First-principles data

## As2SeS2 (P21/c)
r2SCAN+rVV10 results
band gap pressure coefficient: -90.2 meV/GPa
calculated band-gap deformation potential dE_g/d ln V: 1.45 eV
calculated logarithmic volume derivative of the minimum direct bandgap: 1.56 eV
bulk modulus of elasticity: 16.0 GPa

## VFe$_2$ (I4/mmm, tetragonal)
r2SCAN meta-GGA results
stiffness matrix element C$_{11}$: 272 GPa
stiffness matrix element C$_{12}$: 113 GPa
stiffness matrix element C$_{13}$: 94.4 GPa
stiffness matrix element C$_{33}$: 274 GPa
stiffness matrix element C$_{44}$: 98.9 GPa
stiffness matrix element C$_{66}$: 114 GPa